Computed values

formula & system & functional & nearest-neighbour distance from the molecule's O to surface Cu [Å] & height of the precursor's Ru relative to the undisturbed layer's topmost non-H atom [Å] & Bader net charge of the adsorbate [e] \\
\hline
bare Cu(111) & RuO4 adsorbed on a full inhibitor layer of pyrrole (bound by pyrrole → C4H4N* + ½ H2; 4.0 per nm²), 1.48 nm² cell & r²SCAN+rVV10 & 1.94 & -1.7 & -2.06 \\